Formula & Space group & Case & Theory & Remark & Isotropic ¹¹B hyperfine coupling constant [MHz] & b(¹¹B) (A∥ = a + 2b) [MHz] \\
\hline
boron nitride & F4̄3m & C–Mg complex (C_{B}–Mg_{B}), charge -1, spin 1/2, about C1 symmetry, nucleus: B with 4 N at 1.56 to 1.57 Å, 2.35 Å from the atom with the most spin & hybrid DFT (HSE06) & this charge is never the stable one; in a test radical the isotropic part was over 25% off the all-electron value & 17.5 & 1.18 \\